Computed values

NiZn3 [I4/mmm] by HISS -> calculated band gap 0.00 eV
MoAlC [P4/nmm] by HSE06 hybrid DFT -> density of states within about 0.2 eV of the Fermi energy 0.339 states/eV per atom
Mg2Zr2Hg [I4/mmm] by HSE06 hybrid DFT -> enthalpy of formation -0.07 eV/atom
ordered Zr0.5Ti0.5N [P-6m2] by DFT (PBEsol) -> electrical resistivity at 300 K 15.7 μΩ cm